DFT results

crystal & symmetry & system & experiment & method & remark & result \\
\hline
trigonal GaS (gallium(II) sulfide) & P-3m1, trigonal & - & GaS (P63/mmc): bulk modulus 37 GPa & PET-OMAD-S+D3(BJ) (machine-learned potential) & - & bulk modulus B_0 41 GPa \\
monoclinic Ca1 Cr1 Mo1 O6 & Cm, monoclinic & - & - & r2SCAN & - & V/N 14.6 Å³/atom \\
tetragonal Fe1 Mn3 Ti4 & P4/mmm, tetragonal & +1% biaxial strain in the (100) plane & - & PET-OMat-S (machine-learned potential) & - & V/N 13.4 Å³/atom \\
SrCuH4 & I4/mcm & - & - & LDA & - & density of states N(E) averaged over approximately E_F ± 0.4 eV 0.300 states/eV per atom \\
Hf4TaC5 & I4/m & - & - & PET-OMat-S (machine-learned potential) & - & V/N 12.2 Å³/atom \\
HfZr2S5Te & P1 & -2% biaxial strain in the (001) plane & - & CHGNet 0.3.0+D3(BJ) (machine-learned potential) & - & V/N 23.0 Å³/atom \\
MoAl4 & I4/m & - & - & PBEsol+DMFT & - & maximum long-time d-shell magnetic moment in the paramagnetic phase 0.194 Bohr magnetons; largest unscreened (instantaneous) d-shell local moment 1.714 Bohr magnetons; quasiparticle mass renormalization 1.099 \\
monoclinic Cu4 Sn1 Te6 Zr1 & Cm, monoclinic & - & - & revM11 & - & calculated direct band gap 4.541 eV \\
orthorhombic Mg1 N5 Zr4 & Immm, orthorhombic & +3% biaxial strain in the (001) plane & - & r2SCAN & - & density of states N(E) averaged over approximately E_F ± 0.2 eV 0.254 states/eV per atom; E_strained − E_unstrained 32.65 meV per atom; direction-averaged in-plane stress σ_ip (positive for tension) 14.18 GPa \\
Ta2FeCu & P4/mmm & - & - & HSE06 & - & calculated E_g 0.00 eV \\
IrAuF6 & R-3 & - & - & LC-ωPBE & - & V/N 16.8 Å³/atom \\
BiSb3SeTe5 & - & sheet, +1% uniaxial strain in its plane, at right angles to a shortest lattice vector & - & r2SCAN & doubtful & reciprocal of the direction-averaged inverse hole effective mass 0.521 m_0 \\
tetragonal Ag1 Ru1 & P4/mmm, tetragonal & - & - & LDA & doubtful: it includes the strain energy of another functional's geometry & ΔE_f 0.67 eV/atom \\
cubic Ba1 Ca1 Ga1 O6 Ru1 & F-43m, cubic & - & - & SCAN & not the ground state & electron band mass 1.14 m_0 \\
cubic Ga1 Ni1 Rh1 Zn1 & F-43m, cubic & +3.6% biaxial strain in the (110) plane & - & MACE-MPA-0 (machine-learned potential) & - & E_strained − E_unstrained 23.31 meV per atom; direction-averaged in-plane stress σ_ip (positive for tension) 7.231 GPa \\
hexagonal Br2 I1 In1 & P6_3/mmc, hexagonal & - & - & HSE06 & - & ΔE_f -0.46 eV/atom \\